First-principles data

Within N12, the (100) surface of CaPt3Si [I4mm] (8.0 Å film) is found to have a work function φ of 3.77 eV.
The (010) surface of Rh3CuZn2 [Cmmm] (12.6 Å thick film) was studied in HISS, where its work function φ equals 4.98 eV.
Within HSE12s+SOC, a 2D sheet of OsTlOCl4 is found to have a work function φ of 7.06 eV.
The (110) surface of MgPt8 [I4/mmm] (11.7 Å thick film) was studied in HISS, where its work function φ equals 5.62 eV.
Within TM, the (110) surface of MoPd8 [I4/mmm] (11.6 Å thick film) is found to have a work function φ of 4.87 eV.
Within r2SCAN+SOC, the (101) surface of MgTaN2 [I41/amd] (11.5 Å film) is found to have a work function φ of 2.99 eV.
The (100) surface of CaRhBi [Pnma] (14.6 Å film) was studied in BEEF-vdW, where its work function φ equals 4.15 eV.
The (010) surface of Fe2Pt3Al [Cmmm] (17.5 Å thick film) was studied in HISS, where its work function φ equals 4.69 eV.